{"formula": "orthorhombic PbSnS₂ (lead tin sulfide)", "sg": "Amm2, No. 38", "case": "(010) face, slab thickness = 8.2 Å", "xc": "PET-OMat-S (machine-learned potential)", "surface energy σ [J m⁻²]": 0.22}
{"formula": "(110)-oriented cubic intermetallic Ti₂MoAl surface", "sg": "Fm3̄m, No. 225", "case": "slab thickness = 11.1 Å", "xc": "DFT (PBE)", "remark": "doubtful: it includes the strain energy of another functional's geometry", "surface energy σ [J m⁻²]": 2.06}